Calculated properties

| Compound | Case | Functional | Remark | Result |
|---|---|---|---|---|
| cubic diamond (C) | Ag on a lattice site, charge +2, spin 1/2, about C3v symmetry, nucleus: C with 4 C at 1.53 to 1.56 Å, 2.55 Å from the atom with the most spin, mean of 6 alike | HSE | - | isotropic ¹³C hyperfine coupling constant 5.67 MHz; dipolar ¹³C hyperfine coupling constant T (A∥ = a<sub>iso</sub> + 2T) 1.35 MHz; Voronoi atomic spin population ρ 0.009 electrons; integrated s spin density inside the atomic PAW sphere 0.001 electrons; p contribution to the site's PAW-sphere spin magnetisation 0.006 electrons |
| α-cristobalite SiO2(101) with 4.9 single silanols per nm² | reaction O-GaEt2* + H2O2 → O-GaEt(OOH)* + C2H6 (co-reactant's ligand exchange; following O-H* + GaEt3 → O-GaEt2* + C2H6; the grafted Ga is bonded to one O and one OH of the surface), 1.63 nm² cell | HSE06-D3(BJ)//r2SCAN+rVV10 | - | theoretical HOMO–LUMO gap of the thin slab before reaction (including surface states) 5.45 eV; slab HOMO energy vs. vacuum before reaction -6.72 eV; energy of the slab's lowest unoccupied state relative to the vacuum level before reaction -1.28 eV; theoretical E<sub>LUMO</sub> − E<sub>HOMO</sub> of the thin slab in the TS configuration (surface states counted) 6.27 eV; theoretical E<sub>gap</sub> (thin slab, incl. surface states, after reaction, any gas product removed) 5.68 eV; slab HOMO energy vs. vacuum after reaction (any gas-phase product removed) -7.23 eV |
| Mo((CH<sub>3</sub>)<sub>3</sub>CN)2(N(CH<sub>3</sub>)<sub>2</sub>)2* → Mo((CH<sub>3</sub>)<sub>3</sub>CN)2(CH<sub>3</sub>NCH<sub>2</sub>)(N(CH<sub>3</sub>)<sub>2</sub>)* + H* on Mo(110) at an Si precoverage of 14.3 nm⁻² | slab cell with a surface area of 1.75 nm² | harmonic transition-state theory on r2SCAN+rVV10//rev-vdW-DF2 | the same calculation in rev-vdW-DF2 missed its lab check on clean surfaces' barriers | common logarithm of the reaction probability per molecule striking the surface from the gas at 300 °C -3.4 |
| the reaction 3/2 [Cu(Me-amd)]2(g) + 3 [Al(CH3)2Cl]2(g) → Cu3Al(s) + 3 Al(Me-amd)Cl2(g) + 2 Al(CH3)3(g) + 6 CH3(g) | Me-amd: N,N'-dimethylacetamidinate | CCSD(T) with measured sublimation enthalpies and rev-vdW-DF2's formation energy of the solid | - | ΔH_298K for the reaction 8.59 eV |